## Y3AuZn2(110) surface (P4/mmm), 7.5 Å thick film
GGA-PBEsol results
WF: 3.57 eV

## Fe8Pt (I4/mmm)
GGA-PBEsol results
magnetic moment per atom: 2.23 μB per atom